When HCHO adsorbed on a (110) molybdenum surface already carrying 2.3 acetylacetonate groups per square nanometer (1.75 nm² cell, acac: acetylacetonate) is calculated with rev-vdW-DF2 (remark: the layer has a lower arrangement that the search missed), the shortest bond from adsorbate C to surface Mo is 2.30 Å, the shortest bond from adsorbate H to surface Mo is 2.08 Å, the shortest bond from adsorbate O to surface Mo is 2.12 Å, the longest C-H bond length within the adsorbate is 1.15 Å and the C-O bond length within the adsorbate is 1.43 Å.